Relaxed structures from a DFT study of atomic I adsorbed on Al-terminated θ-CuAl2(001) precovered with 21.9 Cu per nm²

They can include metastable forms and reference structures, such as a clean host or a free molecule. Learned potentials proposed many of the starting structures, and made any amorphous part.

A slab (Al64Cu56I), relaxed in rev-vdW-DF2 with the first 48 atoms held:
121
Lattice="12.0884 0 0 0 12.0884 0 0 0 25" pbc="T T F"
Al 3.979 0.957 6
Al 10.023 0.957 6
Al 0.957 2.065 6
Al 7.001 2.065 6
Al 5.088 3.979 6
Al 11.132 3.979 6
Al 2.065 5.088 6
Al 8.11 5.088 6
Al 3.979 7.001 6
Al 10.023 7.001 6
Al 0.957 8.11 6
Al 7.001 8.11 6
Al 5.088 10.023 6
Al 11.132 10.023 6
Al 2.065 11.132 6
Al 8.11 11.132 6
Cu 0 0 7.218
Cu 6.044 0 7.218
Cu 3.022 3.022 7.218
Cu 9.066 3.022 7.218
Cu 0 6.044 7.218
Cu 6.044 6.044 7.218
Cu 3.022 9.066 7.218
Cu 9.066 9.066 7.218
Al 2.065 0.957 8.435
Al 8.11 0.957 8.435
Al 5.088 2.065 8.435
Al 11.132 2.065 8.435
Al 0.957 3.979 8.435
Al 7.001 3.979 8.435
Al 3.979 5.088 8.435
Al 10.023 5.088 8.435
Al 2.065 7.001 8.435
Al 8.11 7.001 8.435
Al 5.088 8.11 8.435
Al 11.132 8.11 8.435
Al 0.957 10.023 8.435
Al 7.001 10.023 8.435
Al 3.979 11.132 8.435
Al 10.023 11.132 8.435
Cu 0 0 9.653
Cu 6.044 0 9.653
Cu 3.022 3.022 9.653
Cu 9.066 3.022 9.653
Cu 0 6.044 9.653
Cu 6.044 6.044 9.653
Cu 3.022 9.066 9.653
Cu 9.066 9.066 9.653
Al 11.119 10.032 10.59
Al 5.112 10.046 10.72
Al 10.002 0.912 10.802
Al 11.155 3.889 10.83
Al 5.121 3.973 10.766
Al 8.075 5.027 10.804
Al 2.124 5.089 10.777
Al 10.075 6.986 10.801
Al 0.973 8.096 10.788
Al 2.119 11.145 10.808
Al 4.004 0.95 10.862
Al 1.007 1.971 10.911
Al 6.995 2.046 10.87
Al 4.037 7.037 10.868
Al 7.129 8.073 10.871
Al 8.14 11.106 10.862
Cu 3.065 3.01 12.113
Cu 8.988 2.969 12.107
Cu 0.083 5.885 12.129
Cu 3.069 9.06 12.135
Cu 0.016 11.895 12.119
Cu 6.086 12.063 12.113
Cu 6.071 6.102 12.159
Cu 9.255 9.069 12.154
Cu 5.461 8.611 12.635
Cu 8.474 6.621 12.671
Cu 11.731 9.278 12.733
Al 10.958 1.73 13.19
Al 0.804 3.557 13.309
Al 10.223 4.804 13.337
Cu 2.397 5.333 13.291
Al 7.284 10.146 13.335
Al 8.11 0.923 13.377
Al 5.084 1.817 13.379
Al 4.744 4.517 13.431
Al 2.2 0.993 13.459
Al 1.377 7.631 13.484
Al 1.542 10.495 13.505
Al 4.222 10.935 13.525
Al 10.108 10.999 13.615
Al 7.41 4.468 13.739
Al 4.045 7.059 13.839
Al 10.563 7.46 13.767
Al 6.781 7.516 14.409
Cu 9.239 2.941 14.588
Cu 3.173 3.067 14.618
Cu 0.09 0.07 14.73
Cu 0.106 5.779 14.654
Cu 6.115 12.001 14.72
Cu 8.905 8.861 14.933
Cu 3.014 9.07 14.905
Cu 8.728 6.269 15.172
Cu 11.65 2.743 15.308
Cu 0.512 9.075 15.313
Cu 5.657 3.227 15.377
Cu 8.316 11.259 15.396
Cu 10.004 0.837 15.463
Cu 4.077 0.97 15.556
Cu 2.244 11.376 15.641
Cu 3.842 5.208 15.695
Cu 2.107 6.878 15.707
Cu 6.58 9.567 15.671
Cu 7.525 1.619 15.761
Cu 6.195 5.662 15.843
Cu 1.658 1.675 15.878
Cu 1.477 4.269 15.881
Cu 10.418 4.741 15.969
Cu 4.799 7.78 16.038
Cu 10.619 10.505 15.996
Cu 4.503 10.594 16.061
Cu 7.94 4.063 16.221
Cu 10.792 7.324 16.174
I 11.715 9.063 17.87

A slab (Al64Cu56I), relaxed in rev-vdW-DF2 with the first 48 atoms held:
121
Lattice="12.0884 0 0 0 12.0884 0 0 0 25" pbc="T T F"
Al 3.979 0.957 6
Al 10.023 0.957 6
Al 0.957 2.065 6
Al 7.001 2.065 6
Al 5.088 3.979 6
Al 11.132 3.979 6
Al 2.065 5.088 6
Al 8.11 5.088 6
Al 3.979 7.001 6
Al 10.023 7.001 6
Al 0.957 8.11 6
Al 7.001 8.11 6
Al 5.088 10.023 6
Al 11.132 10.023 6
Al 2.065 11.132 6
Al 8.11 11.132 6
Cu 0 0 7.218
Cu 6.044 0 7.218
Cu 3.022 3.022 7.218
Cu 9.066 3.022 7.218
Cu 0 6.044 7.218
Cu 6.044 6.044 7.218
Cu 3.022 9.066 7.218
Cu 9.066 9.066 7.218
Al 2.065 0.957 8.435
Al 8.11 0.957 8.435
Al 5.088 2.065 8.435
Al 11.132 2.065 8.435
Al 0.957 3.979 8.435
Al 7.001 3.979 8.435
Al 3.979 5.088 8.435
Al 10.023 5.088 8.435
Al 2.065 7.001 8.435
Al 8.11 7.001 8.435
Al 5.088 8.11 8.435
Al 11.132 8.11 8.435
Al 0.957 10.023 8.435
Al 7.001 10.023 8.435
Al 3.979 11.132 8.435
Al 10.023 11.132 8.435
Cu 0 0 9.653
Cu 6.044 0 9.653
Cu 3.022 3.022 9.653
Cu 9.066 3.022 9.653
Cu 0 6.044 9.653
Cu 6.044 6.044 9.653
Cu 3.022 9.066 9.653
Cu 9.066 9.066 9.653
Al 2.02 5.051 10.68
Al 8.11 5.057 10.654
Al 5.114 10.039 10.665
Al 11.133 10.084 10.718
Al 5.155 3.931 10.752
Al 3.964 6.965 10.826
Al 1.008 8.115 10.805
Al 2.141 11.195 10.805
Al 8.193 11.174 10.763
Al 4.035 1.005 10.916
Al 10.076 0.99 10.89
Al 7.038 2.044 10.865
Al 0.984 2.103 10.873
Al 11.16 3.987 10.855
Al 10.065 6.987 10.937
Al 7.041 8.128 10.894
Cu 0.068 0.057 12.09
Cu 3.067 3.122 12.106
Cu 9.089 3.054 12.118
Cu 6.116 6.076 12.089
Cu 3.163 9.121 12.117
Cu 6.114 12.028 12.096
Cu 0.067 6.08 12.199
Cu 9.17 9.017 12.157
Cu 11.564 8.725 12.682
Cu 2.485 5.729 12.935
Cu 8.43 5.927 12.85
Cu 5.518 9.45 12.985
Al 2.108 1.139 13.332
Al 8.153 1.089 13.278
Al 4.622 4.617 13.343
Al 1.342 10.356 13.307
Al 11.114 1.891 13.419
Al 5.22 1.962 13.385
Al 0.99 3.815 13.437
Al 7.694 10.52 13.377
Al 10.36 11.024 13.441
Al 4.027 11.357 13.372
Al 10.416 4.612 13.509
Al 4.336 7.314 13.562
Al 7.228 3.851 13.661
Al 1.409 7.759 13.795
Al 7.264 7.917 13.798
Al 10.123 7.203 13.976
Cu 3.153 3.125 14.643
Cu 0.24 12.045 14.641
Cu 6.221 11.965 14.637
Cu 3.258 9.214 14.717
Cu 9.236 2.819 14.849
Cu 0.14 5.883 14.78
Cu 6.235 5.911 14.758
Cu 9.291 9.253 14.926
Cu 2.547 11.697 15.321
Cu 8.718 11.828 15.287
Cu 11.552 3.484 15.446
Cu 3.771 5.73 15.422
Cu 7.089 1.921 15.526
Cu 5.367 3.639 15.519
Cu 4.403 1.202 15.615
Cu 1.312 1.912 15.648
Cu 5.325 8.075 15.668
Cu 1.091 9.729 15.733
Cu 7.037 9.802 15.695
Cu 10.037 5.468 15.847
Cu 11.451 8.079 15.78
Cu 10.703 1.147 15.877
Cu 1.701 4.52 15.989
Cu 8.006 7.344 16.005
Cu 4.721 10.645 15.95
Cu 10.908 10.643 15.999
Cu 7.716 4.374 16.077
Cu 1.873 7.228 16.065
I 8.662 5.841 18.037

A slab (Al64Cu56I), relaxed in rev-vdW-DF2 with the first 48 atoms held:
121
Lattice="12.0884 0 0 0 12.0884 0 0 0 25" pbc="T T F"
Al 3.979 0.957 6
Al 10.023 0.957 6
Al 0.957 2.065 6
Al 7.001 2.065 6
Al 5.088 3.979 6
Al 11.132 3.979 6
Al 2.065 5.088 6
Al 8.11 5.088 6
Al 3.979 7.001 6
Al 10.023 7.001 6
Al 0.957 8.11 6
Al 7.001 8.11 6
Al 5.088 10.023 6
Al 11.132 10.023 6
Al 2.065 11.132 6
Al 8.11 11.132 6
Cu 0 0 7.218
Cu 6.044 0 7.218
Cu 3.022 3.022 7.218
Cu 9.066 3.022 7.218
Cu 0 6.044 7.218
Cu 6.044 6.044 7.218
Cu 3.022 9.066 7.218
Cu 9.066 9.066 7.218
Al 2.065 0.957 8.435
Al 8.11 0.957 8.435
Al 5.088 2.065 8.435
Al 11.132 2.065 8.435
Al 0.957 3.979 8.435
Al 7.001 3.979 8.435
Al 3.979 5.088 8.435
Al 10.023 5.088 8.435
Al 2.065 7.001 8.435
Al 8.11 7.001 8.435
Al 5.088 8.11 8.435
Al 11.132 8.11 8.435
Al 0.957 10.023 8.435
Al 7.001 10.023 8.435
Al 3.979 11.132 8.435
Al 10.023 11.132 8.435
Cu 0 0 9.653
Cu 6.044 0 9.653
Cu 3.022 3.022 9.653
Cu 9.066 3.022 9.653
Cu 0 6.044 9.653
Cu 6.044 6.044 9.653
Cu 3.022 9.066 9.653
Cu 9.066 9.066 9.653
Al 8.097 5.078 10.59
Al 2.091 5.066 10.721
Al 6.979 2.11 10.802
Al 11.186 3.965 10.808
Al 10.04 7.014 10.788
Al 7.052 8.125 10.801
Al 11.19 10.021 10.776
Al 5.053 10.082 10.804
Al 2.099 11.137 10.766
Al 8.133 11.221 10.831
Al 3.973 0.976 10.87
Al 10.073 1.051 10.911
Al 0.982 2.071 10.862
Al 5.118 4.004 10.862
Al 4.106 7.038 10.87
Al 1.016 8.073 10.869
Cu 0.042 0.012 12.113
Cu 5.965 0.053 12.107
Cu 3.064 3.047 12.113
Cu 9.082 3.215 12.119
Cu 0.049 6.049 12.135
Cu 9.149 9.224 12.129
Cu 6.233 6.042 12.153
Cu 3.05 9.008 12.159
Cu 2.44 6.5 12.636
Cu 8.709 5.833 12.734
Cu 5.452 8.489 12.672
Al 7.937 1.291 13.188
Al 4.262 4.964 13.335
Cu 11.465 9.776 13.289
Al 7.201 10.307 13.338
Al 9.87 11.552 13.309
Al 2.06 1.205 13.378
Al 5.09 2.1 13.377
Al 1.722 10.593 13.431
Al 11.264 2.027 13.458
Al 1.201 4.176 13.527
Al 10.609 4.615 13.503
Al 10.445 7.479 13.482
Al 7.085 4.111 13.614
Al 4.388 10.642 13.738
Al 7.541 7.651 13.767
Al 1.024 8.052 13.842
Al 3.758 7.594 14.411
Cu 6.217 0.081 14.588
Cu 0.151 12.043 14.618
Cu 9.157 2.952 14.73
Cu 3.094 3.108 14.721
Cu 9.173 9.33 14.654
Cu 12.08 6.04 14.906
Cu 5.883 6.249 14.932
Cu 5.705 8.841 15.172
Cu 8.628 0.278 15.308
Cu 9.578 6.037 15.31
Cu 5.296 3.852 15.395
Cu 2.636 11.884 15.376
Cu 6.982 2.185 15.461
Cu 1.058 2.05 15.558
Cu 11.313 3.732 15.637
Cu 3.559 5.542 15.673
Cu 11.175 8.232 15.706
Cu 0.819 9.904 15.695
Cu 4.505 1.404 15.762
Cu 3.171 9.449 15.843
Cu 10.724 1.346 15.878
Cu 10.543 10.842 15.88
Cu 7.598 4.605 15.995
Cu 1.777 7.328 16.041
Cu 7.395 10.369 15.968
Cu 1.481 4.515 16.062
Cu 7.768 7.786 16.173
Cu 4.917 11.047 16.221
I 8.693 6.047 17.868

A slab (Al64Cu56I), relaxed in rev-vdW-DF2 with the first 48 atoms held:
121
Lattice="12.0884 0 0 0 12.0884 0 0 0 25" pbc="T T F"
Al 3.979 0.957 6
Al 10.023 0.957 6
Al 0.957 2.065 6
Al 7.001 2.065 6
Al 5.088 3.979 6
Al 11.132 3.979 6
Al 2.065 5.088 6
Al 8.11 5.088 6
Al 3.979 7.001 6
Al 10.023 7.001 6
Al 0.957 8.11 6
Al 7.001 8.11 6
Al 5.088 10.023 6
Al 11.132 10.023 6
Al 2.065 11.132 6
Al 8.11 11.132 6
Cu 0 0 7.218
Cu 6.044 0 7.218
Cu 3.022 3.022 7.218
Cu 9.066 3.022 7.218
Cu 0 6.044 7.218
Cu 6.044 6.044 7.218
Cu 3.022 9.066 7.218
Cu 9.066 9.066 7.218
Al 2.065 0.957 8.435
Al 8.11 0.957 8.435
Al 5.088 2.065 8.435
Al 11.132 2.065 8.435
Al 0.957 3.979 8.435
Al 7.001 3.979 8.435
Al 3.979 5.088 8.435
Al 10.023 5.088 8.435
Al 2.065 7.001 8.435
Al 8.11 7.001 8.435
Al 5.088 8.11 8.435
Al 11.132 8.11 8.435
Al 0.957 10.023 8.435
Al 7.001 10.023 8.435
Al 3.979 11.132 8.435
Al 10.023 11.132 8.435
Cu 0 0 9.653
Cu 6.044 0 9.653
Cu 3.022 3.022 9.653
Cu 9.066 3.022 9.653
Cu 0 6.044 9.653
Cu 6.044 6.044 9.653
Cu 3.022 9.066 9.653
Cu 9.066 9.066 9.653
Al 2.052 5.078 10.591
Al 8.135 5.065 10.72
Al 0.935 2.111 10.803
Al 5.142 3.965 10.807
Al 3.995 7.014 10.788
Al 1.008 8.125 10.801
Al 5.146 10.021 10.774
Al 11.098 10.082 10.804
Al 8.143 11.137 10.766
Al 2.089 11.221 10.831
Al 10.017 0.976 10.87
Al 4.03 1.051 10.911
Al 7.026 2.071 10.862
Al 11.162 4.004 10.863
Al 10.15 7.038 10.87
Al 7.059 8.074 10.87
Cu 6.087 0.011 12.113
Cu 12.01 0.053 12.107
Cu 9.108 3.047 12.114
Cu 3.039 3.214 12.118
Cu 6.093 6.049 12.134
Cu 3.105 9.224 12.129
Cu 0.188 6.042 12.154
Cu 9.094 9.008 12.158
Cu 8.484 6.5 12.635
Cu 2.663 5.832 12.736
Cu 11.497 8.49 12.672
Al 1.895 1.29 13.189
Al 10.305 4.964 13.338
Cu 5.423 9.774 13.284
Al 1.158 10.308 13.338
Al 3.829 11.551 13.309
Al 8.105 1.204 13.379
Al 11.134 2.098 13.377
Al 7.768 10.592 13.431
Al 5.222 2.028 13.457
Al 7.245 4.175 13.526
Al 4.565 4.616 13.502
Al 4.401 7.478 13.483
Al 1.041 4.106 13.611
Al 10.433 10.641 13.739
Al 1.498 7.653 13.765
Al 7.07 8.051 13.843
Al 9.804 7.589 14.41
Cu 0.174 0.08 14.589
Cu 6.196 12.042 14.618
Cu 3.115 2.952 14.729
Cu 9.139 3.108 14.721
Cu 3.131 9.332 14.653
Cu 6.037 6.039 14.905
Cu 11.932 6.247 14.929
Cu 11.75 8.838 15.172
Cu 2.585 0.275 15.308
Cu 3.537 6.034 15.311
Cu 11.342 3.849 15.393
Cu 8.681 11.883 15.376
Cu 0.941 2.183 15.463
Cu 7.107 2.046 15.561
Cu 5.276 3.729 15.631
Cu 9.613 5.542 15.683
Cu 5.13 8.23 15.707
Cu 6.863 9.901 15.695
Cu 10.549 1.403 15.762
Cu 9.216 9.447 15.839
Cu 4.681 1.345 15.877
Cu 4.502 10.84 15.883
Cu 1.555 4.604 15.993
Cu 7.825 7.324 16.04
Cu 1.351 10.367 15.969
Cu 7.53 4.518 16.06
Cu 1.728 7.786 16.171
Cu 10.962 11.045 16.221
I 2.649 6.045 17.868

A slab (Al64Cu56), relaxed in rev-vdW-DF2 with the first 48 atoms held:
120
Lattice="12.0884 0 0 0 12.0884 0 0 0 25" pbc="T T F"
Al 3.979 0.957 6
Al 10.023 0.957 6
Al 0.957 2.065 6
Al 7.001 2.065 6
Al 5.088 3.979 6
Al 11.132 3.979 6
Al 2.065 5.088 6
Al 8.11 5.088 6
Al 3.979 7.001 6
Al 10.023 7.001 6
Al 0.957 8.11 6
Al 7.001 8.11 6
Al 5.088 10.023 6
Al 11.132 10.023 6
Al 2.065 11.132 6
Al 8.11 11.132 6
Cu 0 0 7.218
Cu 6.044 0 7.218
Cu 3.022 3.022 7.218
Cu 9.066 3.022 7.218
Cu 0 6.044 7.218
Cu 6.044 6.044 7.218
Cu 3.022 9.066 7.218
Cu 9.066 9.066 7.218
Al 2.065 0.957 8.435
Al 8.11 0.957 8.435
Al 5.088 2.065 8.435
Al 11.132 2.065 8.435
Al 0.957 3.979 8.435
Al 7.001 3.979 8.435
Al 3.979 5.088 8.435
Al 10.023 5.088 8.435
Al 2.065 7.001 8.435
Al 8.11 7.001 8.435
Al 5.088 8.11 8.435
Al 11.132 8.11 8.435
Al 0.957 10.023 8.435
Al 7.001 10.023 8.435
Al 3.979 11.132 8.435
Al 10.023 11.132 8.435
Cu 0 0 9.653
Cu 6.044 0 9.653
Cu 3.022 3.022 9.653
Cu 9.066 3.022 9.653
Cu 0 6.044 9.653
Cu 6.044 6.044 9.653
Cu 3.022 9.066 9.653
Cu 9.066 9.066 9.653
Al 2.023 5.075 10.637
Al 4.036 7.111 10.741
Al 7.067 8.025 10.706
Al 0.963 8.108 10.694
Al 3.987 0.956 10.815
Al 0.975 2.07 10.829
Al 5.108 3.981 10.819
Al 10.003 7.01 10.81
Al 11.034 10.094 10.76
Al 2.069 11.13 10.834
Al 8.136 11.168 10.821
Al 10.096 0.994 10.894
Al 7.035 2.056 10.867
Al 11.134 3.98 10.874
Al 8.033 5.016 10.868
Al 5.066 10.023 10.871
Cu 6.07 0.006 12.127
Cu 3.07 3.067 12.094
Cu 12.061 6.129 12.139
Cu 9.104 2.978 12.196
Cu 5.922 6.043 12.199
Cu 8.992 9.15 12.185
Cu 0.086 12.082 12.174
Cu 2.913 9.157 12.269
Cu 3.138 5.853 12.575
Cu 8.365 6.72 12.716
Cu 0.216 9.272 12.668
Cu 6.278 8.777 12.805
Al 4.599 1.594 13.435
Al 1.357 4.352 13.379
Al 10.502 4.729 13.527
Al 7.555 1.456 13.595
Al 1.565 1.587 13.55
Al 10.511 10.697 13.61
Al 10.777 1.447 13.678
Al 4.669 4.367 13.713
Al 7.427 4.537 13.65
Al 1.535 7.435 13.743
Al 10.562 7.678 13.739
Al 4.553 10.676 13.653
Al 7.608 10.741 13.657
Al 4.468 7.428 13.824
Al 1.664 10.953 13.823
Cu 8.145 8.436 14.592
Cu 9.127 3.022 14.723
Cu 0.082 3.165 15.013
Cu 2.994 9.123 15.002
Cu 9.155 0.002 15.12
Cu 3.26 0.395 15.101
Cu 5.928 2.828 15.12
Cu 3.015 2.987 15.114
Cu 2.808 5.577 15.122
Cu 0.197 5.698 15.101
Cu 9.002 6.151 15.108
Cu 5.904 0.268 15.169
Cu 5.806 8.99 15.249
Cu 0.16 9.251 15.169
Cu 9.841 9.69 15.844
Cu 11.482 11.52 15.913
Cu 1.074 1.162 15.978
Al 6.757 6.802 16.009
Cu 5.057 4.969 16.076
Cu 7.428 10.602 16.102
Cu 7.793 1.667 16.228
Cu 10.586 1.734 16.227
Cu 7.578 4.389 16.162
Cu 10.379 4.492 16.179
Cu 10.908 7.391 16.16
Cu 1.565 7.487 16.211
Cu 4.223 7.329 16.262
Cu 4.428 10.674 16.273
Cu 1.782 10.84 16.304
